W2SSe2Te (#8), nanosheet, N = 2 layers by LDA (remark: doubtful) => electron affinity 3.65 eV
Al5P3As2 (Imm2), (100) surface, 3.9 Å film by PBEsol => electron affinity 3.81 eV
Sn3SiS8, neutral Si on the Sn site (site 1 of 2) in a sheet, simulation box of 24 atoms by HSE06@PBE => electron affinity 5.12 eV
h-MgO (P63/mmc), (10-10) surface, 15.1 Å film by RPBE => electron affinity 1.89 eV [expt.: MgO (Fm-3m): electron affinity = 1 eV]
AgTaO3 (R-3c), (11-20) surface, 8.2 Å film by PBE0@PBE => electron affinity 3.06 eV
GeBiSbTe4 (#160), nanosheet, 1L by PBEsol => electron affinity 4.26 eV
AlInO3 (10-10) (#194), d_slab = 5.7 Å by r2SCAN => electron affinity 4.12 eV
ZnTe (F-43m), (110) surface, 6.4 Å film by r2SCAN+D3(BJ) => electron affinity 3.63 eV [expt.: ZnTe (F-43m): electron affinity = 3.5 eV (300 K)]
CaAl2Si2 (11-20) (#164), d_slab = 8.3 Å by PBE => electron affinity 3.26 eV
MgZn2Te3 (P3m1), (11-20) surface, 6.5 Å film by LDA => electron affinity 3.79 eV
cubic RbBH4 (F-43m), (001) surface, 7.0 Å film by PBEsol => electron affinity 0.49 eV
diamond cubic Si (001) (#227), 21.7 Å layer with hydrogen surface passivation by PW91 => electron affinity 4.04 eV
Zn2PBr (#160), nanosheet, N = 2 layers by PBE+D3(BJ) (remark: doubtful) => electron affinity 4.02 eV
Na4SnS4 (001) (#114), d_slab = 10.5 Å by HSE06@PBE => electron affinity 3.61 eV
NaAlO2 (Pna21), (010) surface, 3.5 Å film by PBE => electron affinity 2.72 eV
alpha-cristobalite-like CO2 (P41212), (100) surface, 8.2 Å film by LAK => electron affinity 4.14 eV